When MnNb2Rh3 in P4/mmm is calculated with SevenNet-l3i5 (machine-learned potential) (remark: not the ground state; doubtful: it relaxed to a cell whose proportions differ from the given one's by over 8%), the Hill-averaged shear modulus G_H is 35.19 GPa, the E_Hill is 98.42 GPa, the stiffness matrix element C11 is 244.8 GPa, the stiffness matrix element C12 is 72.18 GPa, the stiffness matrix element C13 is 153.1 GPa and the stiffness matrix element C33 is 242.9 GPa.
When tetragonal Mg₅Se₂Te₃ in I4̄m2 (-0.8% uniaxial deformation along [001]) is calculated with GGA-PBEsol, the lowest zone-centre optic mode frequency (negative when imaginary) is 38.04 cm-1, the mean electronic dielectric constant ε_∞ is 5.367, the polarization-averaged long-wavelength refractive index is 2.317 and the Δn (n_e − n_o) is 0.002.
We ran GGA-PBEsol on rhombohedral Mg₄SSeTe₂ in R3m and found that its reciprocal of the direction-averaged inverse hole effective mass is 0.478 m0.
When SrCu2SiS4 in I-42m is calculated with optB88-vdW (remark: doubtful: it includes the strain energy of another functional's geometry), the formation enthalpy is -1.0 eV per atom.
We ran GGA-PBEsol on orthorhombic KO₆ScZr₂ in Imm2 and found that its formation enthalpy is -3.2 eV per atom.
We ran HSE on tetragonal CoFeNi₂ in P4/mmm (-2% (001) biaxial strain) and found that its electronic DOS in a window of about ±0.2 eV centered on the Fermi energy is 0.315 states/eV per atom, its near-E_F spin polarization is -46.77 %, its maximum local spin moment is 3.339 Bohr magnetons, its E_strained − E_unstrained is 6.041 meV atom⁻¹ and its average in-plane stress (tensile positive) is -4.476 GPa.
When monoclinic Al₄LuS₈Sc in C2/m is calculated with HISS, the theoretical electronic band gap is 0.0 eV.
We ran GGA-PBEsol on rhombohedral AuMg₂N in R3m and found that its lowest zone-centre optic mode frequency (negative when imaginary) is 81.93 cm-1.
We ran DFT-LDA on SrPtWO6 in P312 and found that its formation enthalpy is -2.2 eV per atom.
When cubic Mg₄ScSr in F4̄3m (+0.8% uniaxial deformation along [110]) is calculated with PET-OMat-S (machine-learned potential), the volume per atom is 27 Å3/atom.
We ran vdW-DF2 on Cd3MgSeTe3 in R3m and found that its formation enthalpy is -0.6 eV per atom.
We ran DFT-LDA on tetragonal AsMn₃Pt in P4̄m2 and found that its formation enthalpy is 0.5 eV per atom.
When tetragonal Hf₂N₄RuZr in P4mm is calculated with v2-sregTM, the theoretical electronic band gap is 0.0 eV.
We ran HSE on tetragonal CdCu₂S₄Si in I4̄2m and found that its formation enthalpy is -0.7 eV per atom.
We ran PET-OMAD-S (machine-learned potential) on tetragonal AlCuIn₄Se₈ in P4̄2m and found that its lowest zone-centre optic mode frequency (negative when imaginary) is 42.94 cm-1, its Tr(κ_L)/3 at room temperature is 2.706 W/m-K, its lattice contribution to the thermal conductivity normal to the c axis at room temperature is 2.820 W/m-K, its lattice thermal conductivity κ_L along c at room temperature is 2.478 W/m-K and its average lattice thermal conductivity of the isotopically pure crystal at room temperature is 2.729 W/m-K.
We ran HSE on cubic LuNa₃O₃ in Pm3̄m and found that its m_e* is 0.41 m0.
We ran HSE on Na2LiTaS4 in P-42m and found that its theoretical electronic band gap is 4.2 eV.
We ran GGA-PBEsol on orthorhombic Si₃Sn in Imm2 and found that its volume per atom is 23 Å3/atom.
We ran GGA-PBEsol on tetragonal FeIr₂Rh in I4̄m2 and found that its volume per atom is 13 Å3/atom.
When monoclinic BaCaO₃Pt in C2/m is calculated with vdW-DF2 (remark: doubtful), the m_e* is 0.45 m0.
When Rb4Se3S in P3m1 is calculated with GGA-PBEsol, the volume per atom is 36 Å3/atom.
We ran DFT-LDA on WMn2 in Fd-3m and found that its electronic DOS in a window of about ±0.2 eV centered on the Fermi energy is 1.199 states/eV per atom.
We ran MGGAC on orthorhombic GeHfO₈Si₂ in Cmm2 and found that its reciprocal of the direction-averaged inverse hole effective mass is 1.702 m0.
We ran GGA-PBEsol on tetragonal CaPtTe in I4₁md and found that its lowest zone-centre optic mode frequency (negative when imaginary) is 22.32 cm-1.
When MgTi2Zr in P4mm is calculated with PET-MAD-S 1.6 (machine-learned potential), the formation enthalpy is 0.1 eV per atom.
When orthorhombic Ir₅W₃ in Amm2 is calculated with MS-PBEl, the electronic DOS in a window of about ±0.2 eV centered on the Fermi energy is 0.526 states/eV per atom.
When rhombohedral LaSeSiY in R3m is calculated with r²SCAN (remark: doubtful), the electron-phonon resistivity at 300 K is 61 uOhm cm.
We ran r²SCAN on La2SSe2 in Immm (remark: doubtful) and found that its reciprocal of the direction-averaged inverse hole effective mass is 0.514 m0.
We ran r²SCAN on α-Zr in P63/mmc (+3% shear strain between [11-20] and [0001]) and found that its electron-phonon resistivity at 300 K is 45 uOhm cm. Experiment gives unstrained Zr (P63/mmc) a resistivity of 41.7 μΩ cm (273 K).
When NiSn4 in Fmmm is calculated with HSE, the electronic DOS in a window of about ±0.4 eV centered on the Fermi energy is 0.371 states/eV per atom and the maximum phonon frequency at Γ (simulation cell) is 183.3 cm-1.
We ran HSE06+D3(BJ) on rhombohedral BaIPb in R3̄m (+2% uniaxial deformation along [112̄0]) and found that its theoretical electronic band gap is 0.0 eV.
When cubic HgMg₃S₄ in P4̄3m (+1% (110) biaxial strain) is calculated with vdW-DF-cx, the E_strained − E_unstrained is 1.278 meV atom⁻¹ and the average in-plane stress (tensile positive) is 0.876 GPa.